Calculated properties

Ag2ScInO4 in P-3m1 by DFT (r2SCAN) -> phonon free energy F_ph(50 K) 55 meV/atom, phonon free energy F_ph(100 K) 52 meV/atom, phonon free energy F_ph(200 K) 39 meV/atom, phonon free energy F_ph(298 K) 17 meV/atom, phonon free energy F_ph(600 K) -87 meV/atom, phonon free energy F_ph(1000 K) -282 meV/atom
B2 FeCo in Pm-3m by DFT (r2SCAN) -> Raman scattering efficiency of the most intense mode 0 ×10⁻⁹ per cm per sr, total Raman scattering efficiency 0 ×10⁻⁹ per cm per sr
AlSbO4 (aluminum antimonate) in I4_1md, temp. 300 K by DFT (r2SCAN) -> κ_L,a 28 W/mK, κ_L,b 28 W/mK, lattice thermal conductivity along the c axis 31 W/mK
Sr2ZrO4 in Pbam, temp. 300 K by DFT (r2SCAN) -> phonon thermal conductivity (κ_ph) 6.6 W/mK, lattice thermal conductivity κ_l in the absence of isotopic disorder 6.6 W/mK, κ_L at 100 nm grain size 4.6 W/mK, lattice thermal diffusivity 2.9 mm²/s, volumetric heat capacity at constant volume 2.30 MJ/(m³ K), heat-capacity-weighted mean anharmonic linewidth relative to frequency (%) 3.1
Zn2GeSiN4 in P2_1 by DFT (r2SCAN) -> band center of the strongest IR absorption 650 1/cm, I_IR of the strongest band 884 km/mol, sum of IR intensities 7626 km/mol, highest longitudinal-optic (LO) polar mode frequency 951 1/cm
BaGeSi3O9 in P-6c2 by DFT (r2SCAN) -> highest longitudinal-optic (LO) polar mode frequency 1118 1/cm
Sr4CoTiO8 in Cmmm by r2SCAN+U -> V/N 13.0 Å3/atom
Sr3Ga2O6 in I4/mmm, free holes by HSE06 with spin–orbit coupling -> Seebeck coefficient α for a doping density of 1e+18/cm³ at 600 K 658 uV/K, Seebeck coefficient α for a doping density of 1e+19/cm³ at 600 K 460 uV/K, Seebeck coefficient α for a doping density of 1e+20/cm³ at 600 K 269 uV/K, Seebeck coefficient α for a doping density of 1e+21/cm³ at 600 K 125 uV/K
rhombohedral boron monosulfide, temp. 300 K by r2SCAN+rVV10 -> frequency at 50% cumulative lattice thermal conductivity for 100 nm grains 204 1/cm, frequency at 90% cumulative lattice thermal conductivity for 100 nm grains 332 1/cm
ScNbO4 (scandium niobate) in C2/m, free holes by r2SCAN with spin–orbit coupling (remark: The holes are so heavy that they may hop rather than move in bands, which the calculation assumes) -> maximum S²σ/τ at 300 K 16 ×10¹⁰ W/(m K² s), maximum S²σ/τ at 600 K 22 ×10¹⁰ W/(m K² s), maximum S²σ/τ at 900 K 26 ×10¹⁰ W/(m K² s)
BaGa2H2 in P-3m1 by HSE06 with spin–orbit coupling -> S (undoped, τ ∝ 1/DOS, 300 K) 9 uV/K, S (undoped, τ ∝ 1/DOS, 600 K) 17 uV/K, S (undoped, τ ∝ 1/DOS, 900 K) 12 uV/K
MoCoP in Pnma by DFT (r2SCAN) -> V/N 11.9 Å3/atom